Computed values

Al$_8$CuRu$_3$ (Immm); BEEF-vdW (remark: doubtful: it includes the strain energy of another functional's geometry); formation energy per atom -0.5 eV per atom
tetragonal Cr$_2$B, (1 0 1)-oriented surface, 11.4 Å film; LDA (remark: doubtful: it includes the strain energy of another functional's geometry); surface formation energy 4.0 J/m^2
Zn$_4$PtLa$_5$ (P4/mmm), (1 1 0)-oriented surface, 10.4 Å film; HSE03; WF 2.9 eV
SnPb$_4$Se$_5$ (C2/m), neutral antisite Se on the Pb sublattice (site 1 of 2), 30-atom cell; HSE06; theoretical largest gap near E$_F$ 0.377 eV
Ti$_4$LaBa$_3$O$_{12}$ (P4/mmm), substitutional Hf on the Ba site (site 2 of 3), 1 in 6; PBEsol; electronic DOS in a window of about ±0.4 eV centered on the Fermi energy 0.328 states/eV per atom
Al$_2$Ru$_3$CoNb$_4$ (C2); r2SCAN; average bond length from Co to its 10 closest atoms 2.636 angstrom; average bond length from Ru to its 10 closest atoms 2.689 angstrom
CuBaPS$_4$ (I$\bar{4}$), substitutional Co on the Cu site, 1 in 4; r2SCAN; lattice parameter a 6.816 angstrom; lattice parameter c 7.852 angstrom; relative variation of the volume per atom -0.821 %
TaTi$_2$SiGe$_5$ (C2); OFR2 (remark: doubtful: it includes the strain energy of another functional's geometry); formation energy per atom -0.4 eV per atom
BiAg$_2$SbSe$_4$ (Imma), (1 1 0)-oriented surface, 11.4 Å film; HSE06; electron affinity χ 3.6 eV
MgSnSb (P1), neutral Mg vacancy (site 1 of 2), 24-atom cell; PBEsol; average outward breathing displacement of the defect's nearest neighbours -0.228 angstrom; largest displacement magnitude among host-lattice atoms 0.401 angstrom
AlGa$_4$In$_3$Sb$_8$ (Cm), neutral vacancy on the Ga sublattice (site 1 of 4), 48-atom cell; r2SCAN; theoretical E$_{gap}$ (HOMO-LUMO) 0.000 eV
Mg4Au2Sn (R-3m), (0001) surface, 7.7 Å film; PET-MAD-S 1.6 (machine-learned potential); surface formation energy 0.8 J/m^2